crystal & case & theory & remark & nuclear quadrupole coupling constant C_Q of ¹⁷O [MHz] \\
\hline
amorphous indium zinc oxide with an atomic In:Zn ratio of 1:1 & O atom (bonded to 2 In and 2 Zn; 3.76 Å from the defect) at an O vacancy (charge +2; the missing O was bonded to 2 In and 2 Zn; nearest metals Zn at 2.1 Å, In at 2.3 Å, In at 2.5 Å, Zn at 3.0 Å and Zn at 3.1 Å) & HSE06 on r2SCAN geometries & such values missed their lab check; a learned potential made the glass & -2.61 \\